Relaxed structures from a DFT study of B at the coincidence interface of Cu(111) with Si-terminated 3C-SiC(111)

They can include metastable forms and reference structures, such as a clean host or a free molecule. Learned potentials proposed many of the starting structures, and made any amorphous part.

A periodic cell (BC36Cu91Si36), relaxed in r2SCAN with the first 31 atoms held:
164
Lattice="8.8487 2.1895 0 -6.3205 6.5684 0 0 0 24.6907" pbc="T T T"
Si -6.311 6.565 21.035
Si -2.102 2.193 21.056
Si 0.854 2.906 21.062
Si 3.801 3.646 21.059
Si -4.214 4.379 21.062
Si -1.255 5.106 21.078
Si 1.691 5.828 21.056
Si -3.354 7.295 21.056
Si -0.404 8.031 21.062
C 4.23 1.941 21.624
C 2.111 4.128 21.624
C 5.064 4.869 21.624
C 1.278 1.195 21.674
C 7.186 2.686 21.674
C -0.829 3.401 21.689
C -2.945 5.589 21.689
C 0.008 6.327 21.689
C 2.941 7.057 21.674
Cu 1.317 2.078 23.549
Cu -1.25 2.238 23.498
Cu 6.401 2.279 23.549
Cu -0.014 4.308 23.487
Cu -2.566 4.429 23.487
Cu -3.741 6.535 23.498
Cu 1.226 6.544 23.498
Cu -6.311 6.565 23.499
Cu -1.185 6.579 23.487
Cu 3.686 6.581 23.549
Cu 3.895 2.175 23.578
Cu 2.481 4.3 23.578
Cu 5.029 4.463 23.578
Cu -0.005 1.451 0.894
Cu 2.559 1.458 0.901
Cu 5.101 1.455 0.894
Cu -1.276 3.65 0.866
Cu 1.258 3.619 0.894
Cu 3.805 3.647 0.909
Cu 6.323 3.662 0.902
Cu 0.02 5.814 0.866
Cu 2.531 5.82 0.902
Cu -5.041 5.854 0.893
Cu -2.501 5.855 0.866
Cu 5.053 5.865 0.894
Cu 1.289 8.014 0.894
Cu -2.514 2.925 2.947
Cu 0.008 2.914 2.942
Cu -3.771 5.117 2.941
Cu -1.246 5.106 2.926
Cu 1.278 5.1 2.947
Cu -2.5 7.294 2.946
Cu 0.026 7.289 2.942
Cu 1.283 0.728 2.952
Cu 2.545 2.914 2.953
Cu 5.079 2.916 2.954
Cu 7.603 2.917 2.953
Cu 3.81 5.111 2.954
Cu 2.548 7.298 2.953
Cu -1.238 2.195 5.004
Cu 1.286 2.185 4.996
Cu 3.821 2.181 4.993
Cu 6.348 2.186 4.998
Cu -2.5 4.384 5.003
Cu 0.016 4.376 5.001
Cu 2.547 4.373 4.993
Cu 5.083 4.381 4.995
Cu -6.296 6.566 5.008
Cu -3.763 6.56 5.001
Cu -1.233 6.559 5.002
Cu 1.284 6.563 5.005
Cu 3.816 6.566 4.997
Cu 2.566 1.441 7.039
Cu 5.098 1.447 7.049
Cu 1.278 3.641 7.044
Cu 3.823 3.644 7.026
Cu 6.359 3.66 7.043
Cu 2.545 5.832 7.045
Cu 0.033 1.458 7.051
Cu -1.248 3.652 7.08
Cu -5.025 5.83 7.05
Cu -2.486 5.845 7.08
Cu 0.034 5.821 7.079
Cu 5.089 5.849 7.051
Cu 1.292 8.025 7.051
Cu 1.289 0.728 9.095
Cu -0.012 2.902 9.119
Cu 2.502 2.874 9.059
Cu 5.154 2.888 9.069
Cu 7.618 2.904 9.096
Cu -3.743 5.15 9.119
Cu 3.825 5.165 9.077
Cu 0.068 7.259 9.119
Cu 2.574 7.296 9.095
Cu -2.52 2.932 9.156
Cu -1.228 5.106 9.166
Cu 1.3 5.068 9.156
Cu -2.466 7.317 9.159
B 3.816 3.624 10.31
Cu -6.288 6.565 11.119
Cu -1.242 2.147 11.194
Cu 6.33 2.124 11.191
Cu 1.267 2.239 11.189
Cu -3.783 6.6 11.188
Cu 1.341 6.569 11.186
Cu 3.893 6.575 11.187
Cu -2.482 4.425 11.262
Cu -0.01 4.356 11.264
Cu -1.19 6.528 11.261
Cu 3.82 2.068 11.52
Cu 5.199 4.415 11.476
Cu 2.475 4.451 11.492
Si 0.836 2.926 13.442
Si -4.19 4.384 13.446
Si -1.257 5.105 13.43
Si -6.314 6.565 13.448
Si -0.415 8.007 13.446
Si 2.935 0.727 13.467
Si 6.758 4.359 13.464
Si 1.704 5.851 13.463
Si 3.8 3.65 13.572
C 1.259 1.223 14.117
C 4.221 1.935 14.133
C 7.167 2.659 14.117
C -0.843 3.405 14.115
C 2.105 4.137 14.134
C 5.072 4.869 14.134
C -2.935 5.598 14.116
C 0.009 6.313 14.114
C 2.97 7.057 14.117
Si 1.266 1.218 16.007
Si 4.22 1.941 16.034
Si 7.17 2.667 16.007
Si -0.838 3.403 16.009
Si 2.112 4.135 16.034
Si 5.068 4.864 16.034
Si -2.94 5.595 16.01
Si 0.009 6.32 16.009
Si 2.963 7.055 16.007
C -0.419 1.699 16.633
C 2.533 2.429 16.643
C 5.488 3.158 16.644
C -2.519 3.895 16.644
C 0.424 4.618 16.643
C 3.379 5.353 16.644
C -4.625 6.084 16.633
C -1.674 6.806 16.643
C 1.274 7.535 16.633
Si -0.415 1.7 18.524
Si 2.536 2.428 18.538
Si 5.488 3.161 18.538
Si -2.521 3.893 18.541
Si 0.427 4.616 18.541
Si 3.378 5.35 18.538
Si -4.625 6.08 18.524
Si -1.673 6.808 18.541
Si 1.272 7.537 18.524
C 3.8 3.646 19.148
C -6.312 6.565 19.143
C -2.093 2.19 19.154
C 0.848 2.909 19.156
C -4.21 4.383 19.156
C -1.256 5.106 19.172
C 1.689 5.838 19.154
C -3.363 7.289 19.154
C -0.405 8.026 19.156

A slab (C36Cu90Si36, net moment 6.5 μB), relaxed in r2SCAN with the first 31 atoms held:
162
Lattice="8.8487 2.1895 0 -6.3205 6.5684 0 0 0 35.41" pbc="T T F"
Si 5.916 1.463 14.081
Si -2.102 2.193 14.074
Si 0.854 2.906 14.081
Si 3.802 3.646 14.077
Si -4.214 4.379 14.081
Si -1.255 5.106 14.096
Si 1.691 5.828 14.074
Si -6.311 6.565 14.054
Si -3.354 7.295 14.074
C 4.23 1.941 14.643
C 2.111 4.127 14.643
C 5.064 4.869 14.643
C 1.278 1.195 14.693
C 7.186 2.686 14.693
C -0.829 3.401 14.708
C -2.944 5.589 14.708
C 0.008 6.327 14.708
C 2.941 7.057 14.693
Cu -1.25 2.238 16.516
Cu -0.014 4.308 16.505
Cu -2.566 4.429 16.505
Cu -3.741 6.535 16.516
Cu 1.226 6.544 16.516
Cu -6.311 6.565 16.517
Cu -1.185 6.579 16.505
Cu 1.317 2.078 16.567
Cu 3.895 2.175 16.596
Cu 6.401 2.279 16.567
Cu 2.481 4.3 16.596
Cu 5.029 4.463 16.596
Cu 3.686 6.581 16.567
Si -2.099 2.189 6.504
Si 0.851 2.919 6.504
Si 3.801 3.647 6.502
Si -4.202 4.376 6.504
Si -1.255 5.106 6.5
Si 1.694 5.834 6.504
Si -6.311 6.566 6.5
Si -3.36 7.296 6.504
Si -0.414 8.024 6.504
C 1.273 1.214 7.108
C 4.223 1.944 7.116
C 7.172 2.673 7.108
C -0.834 3.404 7.113
C 2.116 4.133 7.117
C 5.065 4.863 7.116
C -2.939 5.593 7.112
C 0.009 6.322 7.113
C 2.959 7.052 7.108
Si 1.274 1.214 9.017
Si 4.224 1.943 9.023
Si 7.172 2.673 9.017
Si -0.835 3.404 9.022
Si 2.116 4.132 9.023
Si 5.065 4.863 9.023
Si -2.939 5.593 9.022
Si 0.009 6.321 9.022
Si 2.959 7.052 9.017
C -0.412 1.7 9.636
C 2.537 2.428 9.642
C 5.489 3.16 9.642
C -2.519 3.891 9.646
C 0.429 4.618 9.646
C 3.379 5.351 9.642
C -4.626 6.079 9.636
C -1.675 6.808 9.646
C 1.274 7.539 9.636
Si -0.412 1.701 11.538
Si 2.538 2.428 11.546
Si 5.488 3.161 11.546
Si 3.378 5.349 11.546
Si -4.625 6.078 11.538
Si 1.272 7.538 11.538
Si -2.521 3.892 11.552
Si 0.429 4.616 11.552
Si -1.673 6.809 11.552
C -2.092 2.188 12.163
C 0.85 2.909 12.166
C 3.801 3.646 12.157
C -4.209 4.381 12.166
C -1.255 5.106 12.182
C 1.69 5.839 12.163
C -6.311 6.565 12.154
C -3.363 7.289 12.163
C -0.405 8.027 12.166
Cu -0.007 1.451 18.612
Cu 2.556 1.459 18.62
Cu 5.099 1.455 18.613
Cu -1.278 3.649 18.588
Cu 1.256 3.619 18.613
Cu 3.802 3.646 18.63
Cu 6.321 3.66 18.621
Cu 0.019 5.813 18.586
Cu 2.53 5.818 18.62
Cu -5.042 5.853 18.613
Cu -2.504 5.854 18.587
Cu 5.05 5.864 18.613
Cu 1.289 8.012 18.611
Cu 1.271 0.726 20.68
Cu -2.525 2.917 20.676
Cu -0.003 2.907 20.673
Cu 2.531 2.91 20.687
Cu 5.066 2.909 20.688
Cu 7.592 2.908 20.68
Cu -3.782 5.113 20.674
Cu -1.257 5.101 20.66
Cu 1.268 5.094 20.674
Cu 3.8 5.104 20.689
Cu -2.513 7.293 20.673
Cu 0.017 7.283 20.672
Cu 2.541 7.291 20.681
Cu -1.262 2.177 22.74
Cu 1.263 2.179 22.749
Cu 3.794 2.179 22.741
Cu 6.327 2.175 22.738
Cu -2.523 4.371 22.736
Cu 0.001 4.365 22.735
Cu 2.528 4.37 22.741
Cu 5.06 4.369 22.741
Cu -3.784 6.562 22.741
Cu -1.256 6.556 22.733
Cu 1.271 6.556 22.735
Cu 3.8 6.563 22.741
Cu 2.534 8.749 22.744
Cu 0.002 1.449 24.815
Cu 5.055 1.446 24.798
Cu 2.526 1.45 24.814
Cu -1.258 3.633 24.801
Cu 1.265 3.635 24.814
Cu 3.786 3.634 24.801
Cu 6.318 3.634 24.802
Cu -5.052 5.836 24.804
Cu -2.523 5.828 24.801
Cu 0.004 5.825 24.797
Cu 2.529 5.829 24.803
Cu 5.058 5.827 24.802
Cu 1.265 8.018 24.8
Cu 5.049 2.901 26.848
Cu -1.265 5.085 26.848
Cu -0.002 7.278 26.847
Cu 2.531 7.283 26.848
Cu 1.261 0.735 26.895
Cu -2.528 2.903 26.851
Cu 0.015 2.89 26.895
Cu 2.506 2.889 26.896
Cu 7.587 2.904 26.859
Cu -3.796 5.091 26.851
Cu 1.264 5.082 26.86
Cu 3.792 5.087 26.852
Cu -2.539 7.282 26.859
Cu -1.29 2.168 28.871
Cu 3.812 2.168 28.87
Cu 6.323 2.168 28.896
Cu -2.526 4.351 28.898
Cu -0.012 4.38 28.871
Cu 2.537 4.381 28.873
Cu 5.046 4.358 28.898
Cu -3.783 6.529 28.871
Cu 1.259 6.544 28.896
Cu -1.269 6.553 28.897
Cu 3.795 6.556 28.898
Cu 2.512 8.718 28.87

A slab (C36Cu90Si36, net moment 6.5 μB), relaxed in r2SCAN with the first 31 atoms held:
162
Lattice="8.8487 2.1895 0 -6.3205 6.5684 0 0 0 35.41" pbc="T T F"
Si 5.916 1.463 14.081
Si -2.102 2.193 14.074
Si 0.854 2.906 14.081
Si 3.802 3.646 14.077
Si -4.214 4.379 14.081
Si -1.255 5.106 14.096
Si 1.691 5.828 14.074
Si -6.311 6.565 14.054
Si -3.354 7.295 14.074
C 4.23 1.941 14.643
C 2.111 4.127 14.643
C 5.064 4.869 14.643
C 1.278 1.195 14.693
C 7.186 2.686 14.693
C -0.829 3.401 14.708
C -2.944 5.589 14.708
C 0.008 6.327 14.708
C 2.941 7.057 14.693
Cu -1.25 2.238 16.516
Cu -0.014 4.308 16.505
Cu -2.566 4.429 16.505
Cu -3.741 6.535 16.516
Cu 1.226 6.544 16.516
Cu -6.311 6.565 16.517
Cu -1.185 6.579 16.505
Cu 1.317 2.078 16.567
Cu 3.895 2.175 16.596
Cu 6.401 2.279 16.567
Cu 2.481 4.3 16.596
Cu 5.029 4.463 16.596
Cu 3.686 6.581 16.567
Si -2.098 2.189 6.506
Si 0.852 2.919 6.505
Si 3.802 3.647 6.503
Si -4.202 4.376 6.506
Si -1.254 5.106 6.501
Si 1.694 5.834 6.506
Si -6.311 6.566 6.502
Si -3.359 7.296 6.506
Si -0.413 8.024 6.505
C 1.274 1.214 7.11
C 4.224 1.944 7.118
C 7.173 2.673 7.11
C -0.834 3.404 7.114
C 2.116 4.133 7.118
C 5.066 4.863 7.118
C -2.939 5.593 7.114
C 0.009 6.322 7.114
C 2.959 7.052 7.11
Si 1.274 1.214 9.018
Si 4.224 1.944 9.024
Si 7.172 2.674 9.018
Si -0.834 3.404 9.023
Si 2.116 4.132 9.024
Si 5.065 4.864 9.024
Si -2.939 5.593 9.023
Si 0.009 6.321 9.023
Si 2.959 7.052 9.018
C -0.412 1.7 9.637
C 2.537 2.428 9.643
C 5.489 3.16 9.643
C -2.519 3.892 9.647
C 0.429 4.619 9.647
C 3.379 5.351 9.643
C -4.626 6.08 9.637
C -1.674 6.808 9.647
C 1.274 7.539 9.637
Si -0.412 1.701 11.539
Si 2.539 2.428 11.547
Si 5.488 3.161 11.547
Si 3.378 5.349 11.547
Si -4.625 6.078 11.539
Si 1.273 7.538 11.539
Si -2.52 3.892 11.553
Si 0.429 4.617 11.553
Si -1.673 6.809 11.553
C -2.092 2.189 12.164
C 0.85 2.91 12.166
C 3.801 3.646 12.157
C -4.209 4.381 12.166
C -1.255 5.106 12.182
C 1.69 5.84 12.164
C -6.311 6.565 12.155
C -3.363 7.289 12.164
C -0.405 8.027 12.166
Cu -0.006 1.45 18.614
Cu 2.555 1.457 18.62
Cu 5.099 1.454 18.612
Cu -1.278 3.647 18.589
Cu 1.257 3.617 18.615
Cu 3.802 3.644 18.63
Cu 6.322 3.659 18.62
Cu 0.018 5.811 18.587
Cu 2.53 5.816 18.621
Cu -5.042 5.852 18.613
Cu -2.504 5.852 18.588
Cu 5.051 5.861 18.614
Cu 1.289 8.011 18.613
Cu 1.272 0.724 20.684
Cu -2.525 2.913 20.678
Cu -0.004 2.906 20.678
Cu 2.531 2.909 20.688
Cu 5.067 2.908 20.685
Cu 7.593 2.908 20.683
Cu -3.783 5.109 20.674
Cu -1.258 5.098 20.662
Cu 1.266 5.093 20.677
Cu 3.8 5.103 20.689
Cu -2.513 7.29 20.671
Cu 0.017 7.281 20.669
Cu 2.541 7.288 20.683
Cu -1.263 2.177 22.747
Cu 1.262 2.178 22.749
Cu 3.796 2.176 22.735
Cu 6.327 2.174 22.736
Cu -2.524 4.366 22.734
Cu -0.001 4.364 22.743
Cu 2.527 4.369 22.738
Cu 5.057 4.365 22.741
Cu -3.781 6.556 22.74
Cu -1.256 6.554 22.73
Cu 1.269 6.557 22.741
Cu 3.798 6.559 22.749
Cu 2.535 8.747 22.745
Cu 2.522 1.448 24.801
Cu 5.057 1.445 24.792
Cu 0 1.465 24.822
Cu -1.251 3.626 24.817
Cu 1.249 3.629 24.817
Cu 3.781 3.632 24.799
Cu 6.324 3.639 24.801
Cu -5.052 5.832 24.808
Cu -2.517 5.816 24.799
Cu 0.004 5.818 24.802
Cu 2.525 5.824 24.808
Cu 5.061 5.821 24.807
Cu 1.269 8.024 24.803
Cu 1.248 0.733 26.849
Cu -2.504 2.896 26.849
Cu 2.501 2.899 26.847
Cu 5.061 2.901 26.844
Cu 7.593 2.915 26.848
Cu -1.255 5.063 26.848
Cu -2.537 7.281 26.844
Cu -0.004 7.266 26.845
Cu -3.787 5.083 26.855
Cu 1.249 5.065 26.85
Cu 3.784 5.085 26.855
Cu 2.53 7.284 26.855
Cu 1.238 2.182 28.849
Cu -1.244 2.18 28.85
Cu 3.787 2.171 28.876
Cu 6.321 2.165 28.876
Cu -0.003 4.332 28.852
Cu -2.521 4.355 28.882
Cu 2.521 4.35 28.881
Cu 5.064 4.36 28.881
Cu -1.27 6.542 28.877
Cu 1.261 6.536 28.881
Cu 3.79 6.546 28.896
Cu -3.805 6.553 28.879
Cu 2.522 8.744 28.881

A slab (BC36Cu91Si36, net moment 3.6 μB), relaxed in r2SCAN with the first 31 atoms held:
164
Lattice="8.8487 2.1895 0 -6.3205 6.5684 0 0 0 35.41" pbc="T T F"
Si -2.102 2.193 14.074
Si 0.854 2.906 14.081
Si 3.801 3.646 14.077
Si -4.214 4.379 14.081
Si -1.255 5.105 14.096
Si 1.691 5.828 14.074
Si -6.311 6.565 14.053
Si -3.354 7.295 14.074
Si -0.404 8.031 14.081
C 4.23 1.941 14.643
C 2.111 4.127 14.643
C 5.064 4.869 14.643
C 1.278 1.195 14.693
C 7.186 2.686 14.693
C -0.829 3.401 14.708
C -2.944 5.589 14.708
C 0.008 6.327 14.708
C 2.941 7.057 14.693
Cu -1.25 2.238 16.516
Cu -0.014 4.308 16.505
Cu -2.566 4.429 16.505
Cu -3.741 6.535 16.516
Cu 1.226 6.544 16.516
Cu -6.311 6.565 16.517
Cu -1.185 6.579 16.505
Cu 1.317 2.078 16.568
Cu 3.895 2.175 16.596
Cu 6.401 2.278 16.568
Cu 2.481 4.3 16.596
Cu 5.029 4.463 16.596
Cu 3.686 6.581 16.568
B 7.168 2.673 5.487
Si 5.949 1.498 6.505
Si 8.798 2.203 6.501
Si 0.853 2.919 6.489
Si 3.797 3.647 6.478
Si 6.762 4.317 6.505
Si -4.203 4.376 6.494
Si -1.258 5.106 6.491
Si 1.694 5.831 6.487
Si -3.361 7.294 6.494
C 1.26 1.209 7.078
C 4.234 1.945 7.085
C -0.84 3.391 7.081
C 2.114 4.132 7.108
C 5.073 4.854 7.084
C -2.941 5.592 7.104
C 0.01 6.333 7.081
C 2.95 7.061 7.078
C 7.171 2.672 7.329
Si 1.266 1.214 9.006
Si 4.229 1.946 9.01
Si -0.835 3.396 9.01
Si 2.114 4.132 9.014
Si 5.067 4.856 9.01
Si -2.94 5.593 9.017
Si 0.012 6.326 9.009
Si 2.952 7.054 9.006
Si 7.171 2.673 9.116
C 2.536 2.425 9.626
C -2.52 3.888 9.635
C 0.426 4.619 9.63
C 3.38 5.351 9.626
C -4.629 6.079 9.626
C -1.674 6.809 9.635
C -0.402 1.709 9.667
C 5.474 3.163 9.673
C 1.276 7.524 9.667
Si 2.538 2.428 11.539
Si -2.521 3.89 11.546
Si 0.428 4.616 11.545
Si 3.378 5.348 11.539
Si -4.627 6.078 11.533
Si -1.672 6.81 11.547
Si -0.405 1.708 11.552
Si 5.477 3.164 11.56
Si 1.274 7.528 11.552
C -2.093 2.189 12.168
C 0.854 2.914 12.171
C 3.794 3.648 12.162
C -4.21 4.381 12.161
C -1.255 5.105 12.177
C 1.691 5.832 12.168
C -6.311 6.565 12.159
C -3.363 7.289 12.159
C -0.406 8.026 12.171
Cu -0.008 1.451 18.612
Cu 2.555 1.458 18.62
Cu 5.098 1.455 18.613
Cu -1.278 3.649 18.587
Cu 1.256 3.618 18.613
Cu 3.802 3.645 18.629
Cu 6.32 3.66 18.621
Cu 0.018 5.813 18.587
Cu 2.53 5.818 18.621
Cu -5.043 5.853 18.612
Cu -2.505 5.854 18.586
Cu 5.051 5.863 18.614
Cu 1.287 8.011 18.612
Cu 1.27 0.725 20.68
Cu -2.525 2.918 20.675
Cu -0.004 2.909 20.672
Cu 2.532 2.91 20.686
Cu 5.068 2.91 20.688
Cu 7.591 2.909 20.681
Cu -3.783 5.113 20.673
Cu -1.258 5.102 20.66
Cu 1.268 5.094 20.674
Cu 3.8 5.104 20.688
Cu -2.513 7.292 20.674
Cu 0.016 7.284 20.672
Cu 2.539 7.29 20.681
Cu -1.265 2.178 22.739
Cu 1.262 2.178 22.741
Cu 3.796 2.178 22.74
Cu 6.326 2.175 22.741
Cu -2.525 4.371 22.735
Cu -0.001 4.366 22.735
Cu 2.529 4.368 22.74
Cu 5.061 4.369 22.74
Cu -3.787 6.56 22.739
Cu -1.258 6.556 22.735
Cu 1.268 6.554 22.739
Cu 3.798 6.561 22.741
Cu 2.532 8.746 22.744
Cu 5.056 1.449 24.805
Cu -0.003 1.45 24.804
Cu 2.527 1.451 24.803
Cu -1.266 3.639 24.802
Cu 1.263 3.639 24.804
Cu 3.791 3.639 24.803
Cu 6.319 3.638 24.804
Cu -5.055 5.83 24.805
Cu -2.527 5.83 24.803
Cu 0 5.828 24.804
Cu 2.529 5.829 24.805
Cu 5.056 5.829 24.804
Cu 1.264 8.016 24.806
Cu 1.258 0.715 26.86
Cu -2.533 2.902 26.861
Cu -0.006 2.903 26.86
Cu 2.524 2.902 26.861
Cu 5.051 2.902 26.861
Cu 7.579 2.901 26.861
Cu -3.795 5.092 26.86
Cu -1.268 5.091 26.861
Cu 1.261 5.092 26.862
Cu 3.789 5.092 26.862
Cu -2.533 7.281 26.861
Cu -0.005 7.28 26.862
Cu 2.526 7.282 26.861
Cu -1.269 2.171 28.902
Cu 1.259 2.172 28.902
Cu 3.788 2.171 28.903
Cu 6.315 2.17 28.903
Cu -2.532 4.36 28.903
Cu -0.003 4.361 28.903
Cu 2.525 4.361 28.904
Cu 5.052 4.36 28.904
Cu -1.268 6.55 28.904
Cu 3.789 6.55 28.903
Cu -3.798 6.55 28.901
Cu 1.261 6.55 28.903
Cu 2.523 8.74 28.902

A slab (BC36Cu90Si36, net moment 6.5 μB), relaxed in r2SCAN with the first 31 atoms held:
163
Lattice="8.8487 2.1895 0 -6.3205 6.5684 0 0 0 35.41" pbc="T T F"
Si -2.102 2.193 14.074
Si 0.854 2.906 14.081
Si 3.801 3.646 14.077
Si -4.214 4.379 14.081
Si -1.255 5.105 14.096
Si 1.691 5.828 14.074
Si -6.311 6.565 14.053
Si -3.354 7.295 14.074
Si -0.404 8.031 14.081
C 4.23 1.941 14.643
C 2.111 4.127 14.643
C 5.064 4.869 14.643
C 1.278 1.195 14.693
C 7.186 2.686 14.693
C -0.829 3.401 14.708
C -2.944 5.589 14.708
C 0.008 6.327 14.708
C 2.941 7.057 14.693
Cu -1.25 2.238 16.516
Cu -0.014 4.308 16.505
Cu -2.566 4.429 16.505
Cu -3.741 6.535 16.516
Cu 1.226 6.544 16.516
Cu -6.311 6.565 16.517
Cu -1.185 6.579 16.505
Cu 1.317 2.078 16.568
Cu 3.895 2.175 16.596
Cu 6.401 2.278 16.568
Cu 2.481 4.3 16.596
Cu 5.029 4.463 16.596
Cu 3.686 6.581 16.568
Si -2.099 2.188 6.506
Si 0.851 2.918 6.506
Si 3.801 3.646 6.504
Si -4.203 4.375 6.506
Si -1.255 5.105 6.501
Si 1.693 5.833 6.505
Si -6.312 6.565 6.502
Si -3.36 7.295 6.506
Si -0.414 8.023 6.505
C 1.273 1.213 7.11
C 4.223 1.943 7.118
C 7.172 2.673 7.11
C -0.835 3.403 7.114
C 2.116 4.132 7.118
C 5.065 4.862 7.118
C -2.94 5.592 7.114
C 0.009 6.321 7.114
C 2.959 7.051 7.11
Si 1.274 1.213 9.018
Si 4.223 1.943 9.024
Si 7.171 2.673 9.018
Si -0.835 3.403 9.023
Si 2.115 4.131 9.024
Si 5.065 4.863 9.024
Si -2.939 5.593 9.023
Si 0.009 6.32 9.023
Si 2.959 7.051 9.018
C -0.412 1.699 9.637
C 2.536 2.427 9.643
C 5.489 3.159 9.643
C -2.519 3.891 9.647
C 0.429 4.618 9.647
C 3.378 5.35 9.643
C -4.627 6.079 9.636
C -1.675 6.807 9.647
C 1.274 7.538 9.637
Si -0.412 1.7 11.539
Si 2.538 2.428 11.547
Si 5.488 3.161 11.547
Si 3.378 5.349 11.547
Si -4.625 6.078 11.538
Si 1.272 7.538 11.539
Si -2.521 3.892 11.553
Si 0.429 4.616 11.553
Si -1.673 6.808 11.553
C -2.092 2.188 12.164
C 0.85 2.909 12.166
C 3.801 3.646 12.157
C -4.21 4.381 12.166
C -1.255 5.106 12.182
C 1.69 5.839 12.164
C -6.311 6.565 12.155
C -3.363 7.289 12.164
C -0.405 8.026 12.166
Cu -0.009 1.45 18.611
Cu 2.556 1.458 18.621
Cu 5.097 1.455 18.614
Cu -1.279 3.649 18.588
Cu 1.257 3.616 18.613
Cu 3.802 3.642 18.629
Cu 6.318 3.66 18.621
Cu 0.019 5.811 18.586
Cu 2.53 5.816 18.62
Cu -5.044 5.852 18.61
Cu -2.504 5.853 18.588
Cu 5.05 5.863 18.613
Cu 1.287 8.01 18.611
Cu 1.272 0.724 20.676
Cu -2.527 2.918 20.678
Cu -0.003 2.907 20.669
Cu 2.536 2.91 20.69
Cu 5.068 2.909 20.692
Cu 7.591 2.907 20.677
Cu -3.784 5.114 20.671
Cu -1.256 5.102 20.663
Cu 1.271 5.091 20.674
Cu 3.802 5.102 20.688
Cu -2.511 7.293 20.678
Cu 0.017 7.281 20.672
Cu 2.54 7.287 20.678
Cu -1.269 2.176 22.729
Cu 1.268 2.176 22.736
Cu 6.329 2.172 22.74
Cu -2.529 4.373 22.734
Cu 0.002 4.362 22.732
Cu 2.536 4.364 22.747
Cu 1.272 6.546 22.736
Cu -3.782 6.56 22.739
Cu -1.255 6.554 22.741
Cu 3.801 6.555 22.739
Cu 2.534 8.739 22.732
Cu 3.802 2.178 22.751
Cu 5.056 4.367 22.752
Cu -0.007 1.44 24.768
Cu 5.069 1.449 24.813
Cu 2.539 1.452 24.811
Cu -1.271 3.639 24.788
Cu 1.272 3.632 24.804
Cu 3.777 3.626 24.845
Cu 6.311 3.637 24.805
Cu -5.048 5.823 24.794
Cu -2.522 5.829 24.811
Cu 0.008 5.818 24.806
Cu 2.537 5.824 24.809
Cu 5.055 5.825 24.818
Cu 1.272 8.003 24.796
Cu 1.249 0.718 26.817
Cu -0.01 2.887 26.805
Cu 7.557 2.89 26.831
Cu -2.523 2.912 26.867
Cu 5.038 2.906 26.881
Cu -3.782 5.111 26.872
Cu -1.237 5.081 26.869
Cu 1.29 5.101 26.857
Cu 3.798 5.083 26.883
Cu -2.501 7.281 26.864
Cu 0.015 7.277 26.863
Cu 2.545 7.289 26.865
Cu 2.453 2.855 26.999
B 0.964 2.019 28.497
Cu 0.036 0.06 28.89
Cu -1.187 2.17 28.891
Cu 3.836 2.189 28.931
Cu 6.343 2.173 28.906
Cu 0.126 4.227 28.867
Cu -2.5 4.393 28.898
Cu 2.591 4.379 28.93
Cu 5.112 4.38 28.917
Cu -1.231 6.527 28.899
Cu 1.295 6.554 28.898
Cu 3.823 6.586 28.906
Cu -3.833 6.693 28.872
